First-principles data

Ca$_3$P$_4$ (Fdd2); r²SCAN; elastic modulus c$_{44}$ 38.2 GPa; elastic modulus c$_{55}$ 31.2 GPa; elastic modulus c$_{66}$ 36.5 GPa
CuZn2GaTe4 (I-42m); r2SCAN+rVV10 and r2SCAN; elastic modulus c$_{11}$ 77.7 GPa; elastic modulus c$_{12}$ 43.7 GPa; elastic modulus c$_{13}$ 43.7 GPa; elastic modulus c$_{33}$ 77.7 GPa; elastic modulus c$_{44}$ 35.8 GPa; elastic modulus c$_{66}$ 36.1 GPa